A surface O atom (bonded to 2 H and Hf; donating 2 H bonds to O; 1.5 Å below the adsorbate-free surface's top heavy atom) beside adsorbed atomic S on amorphous HfO2 with 6.7 OH per nm² (coverage 0.84 per nm²) was studied in r2SCAN+rVV10 (remark: one small patch, and a learned potential made the glass; a bond of the surface opens), where its shortest bond length O-H equals 0.98 Å, its longest bond length O-H equals 1.01 Å, its bond length O-Hf equals 2.18 Å and its shortest hydrogen-bond length from H to its acceptor (donated to O) equals 1.67 Å.